Simulation summary

[r2SCAN ΔSCF on r2SCAN+rVV10 geometries] adsorbate-free Rh (111) facet, surface Rh atom (bonded to 9 Rh, and to C of the adsorbate; 0.1 Å above the adsorbate-free surface's top heavy atom; one of 3 alike) beside intact adsorbed CO, 1.01 nm⁻² coverage: binding energy of the Rh 3d5/2 photoemission line (zero at the Fermi level, calibrated using one measured line) = 306.89 eV, XPS chemical shift of Rh 3d5/2 from the substrate component = -0.33 eV, initial-state contribution to the Rh 3d5/2 core-level shift relative to the substrate peak = -0.46 eV, final-state term of ΔEB(Rh 3d5/2) relative to the substrate peak = 0.13 eV